r²SCAN predicts that the (100) surface of Fe6SiB (P21/m) has an E_vac − EF of 4.31 eV.

r²SCAN gives HfNa₂GeO₅ (P2₁/c, monoclinic) (treated as non-magnetic) a mass density of 5.33 g/cm3 and an atomisation energy per atom of 5.52 eV atom⁻¹.

r²SCAN gives Zr₂CuN₃ (Pnma, orthorhombic) (treated as non-magnetic) an E_f of -1.32 eV atom⁻¹.

r2SCAN+rVV10 predicts that PdRuFe₂P₄ (P2₁/m, monoclinic) has a net magnetic moment μ of 0.01 μB/atom.

r²SCAN gives Ga₃CuO₅ (Pnma, orthorhombic) a mean atomic volume of 10.8 Å3/atom.

r²SCAN predicts that a (01-18)-oriented Ti₃MgC₂N₂ surface (R-3m, rhombohedral) has an E_vac − EF of 4.01 eV.

r2SCAN+U gives In2CrO3 (Pm) a largest atom-resolved magnetic moment of 2.46 μB, a saturation magnetization of 0.00 T, a magnitude of the spin polarisation P at the Fermi energy of 0.00 % and a min(E_non-FM) − EFM of -17.5 meV per magnetic atom.

r2SCAN+rVV10 gives Fr3RaPt2PbSb3 (Pm) a calculated Eg of 0.59 eV.

r²SCAN gives LiMnPo2 (Pnnm) a net magnetic moment μ of 1.00 μB/atom.

r²SCAN predicts that RuCr₆ (R-3, rhombohedral) has a largest atom-resolved magnetic moment of 2.53 μB, a saturation magnetization of 0.00 T, a magnitude of the spin polarisation P at the Fermi energy of 0.00 % and a min(E_non-FM) − EFM of -279 meV per magnetic atom.

r2SCAN+rVV10 predicts that SiSe (C2/m) has a mass density of 3.39 g/cm3, a decomposition energy (negative if stable) of 99 meV atom⁻¹, an atomisation energy per atom of 4.04 eV atom⁻¹ and a total DOS at the Fermi energy of 0.03 per eV per atom.

r2SCAN+rVV10 gives BiY₄LaO₁₀ (P2₁/c, monoclinic) (treated as non-magnetic) a mean atomic volume of 14.5 Å3/atom.

r2SCAN+rVV10 gives NbGaSbO₅ (C2/c, monoclinic) a calculated direct band gap of 0.89 eV.

PBEsol+DMFT at 600 K with a fixed double counting, paramagnetic gives Pd₄CoB (C2/m, monoclinic) (double counting: fixed, bands: pbesol, kelvin: 600) a DMFT spectral gap in the paramagnetic state of 0.0 eV, a DMFT mass enhancement 1/Z of 3.40, a DMFT electronic specific heat coefficient per formula unit of 45.0 mJ/(mol K²), a largest persistent on-site moment along one axis in the paramagnetic DMFT solution of 1.30 μB and a largest instantaneous local magnetic moment along one axis from DMFT of 1.74 μB.

r²SCAN gives a (1 0 0)-oriented surface of CoH (cobalt monohydride) (Fm-3m, cubic) a VBM depth below vacuum of 3.75 eV.

r2SCAN+rVV10 gives Mg₃CuSbF₅ (P2₁, monoclinic) an E_f of -2.89 eV atom⁻¹.

r²SCAN predicts that VCuO₂ (R-3m, rhombohedral) has an average voltage vs. Li down to 0.05 V of 0.90 V, a lithium storage capacity with a lower cutoff voltage of 0.05 V of 823 mAh/g and a volume expansion on discharge to 0.05 V vs. Li metal of 86 %.

r²SCAN gives ScTa6Ge (Cmcm) a mass density of 13.59 g/cm3, a decomposition energy (negative if stable) of 36 meV atom⁻¹, an atomisation energy per atom of 7.18 eV atom⁻¹ and a total DOS at the Fermi energy of 0.92 per eV per atom.

r²SCAN gives GaSc₂O₄ (Immm, orthorhombic) a calculated direct band gap of 1.05 eV.

r²SCAN predicts that Fr₃OI (Pm-3m, cubic) has a shear modulus of elasticity of 9 GPa and an E of 23 GPa.

r²SCAN predicts that CoTaB₂ (Pnma, orthorhombic) has a shear modulus of elasticity of 194 GPa and an E of 483 GPa.

r2SCAN, harmonic predicts that Ti₃AlTbCa₃O₁₂ (Pc, monoclinic) has a r2SCAN wavenumber of the lowest Γ-point optical phonon (negative when imaginary) of 88 cm⁻¹, a r2SCAN maximum zone-center phonon frequency without the nonanalytic correction of 808 cm⁻¹, a minimum r2SCAN phonon frequency at cell-doubling zone-boundary points (negative if imaginary) of 71 cm⁻¹, a r²SCAN minimum phonon frequency (negative if imaginary, otherwise set to 0) of 0 cm⁻¹, a maximum phonon frequency (r2SCAN) of 812 cm⁻¹ and a r²SCAN mean phonon frequency of 363 cm⁻¹.

r2SCAN+U predicts that Cu₂Ge₃O₈ (C2/m, monoclinic) has a spin-spiral energy gain over the lowest collinear state of 0.0 meV per magnetic atom, a spin-spiral turn angle between the closest neighbors that turn, measured from collinear alignment of 0.00 deg and a twist rate of the spin spiral of 0 ° per nm.

r²SCAN predicts that Mn₃MoSm₂Ge₄ (P-4m2, tetragonal) has a shear modulus of elasticity of 54 GPa and an E of 137 GPa.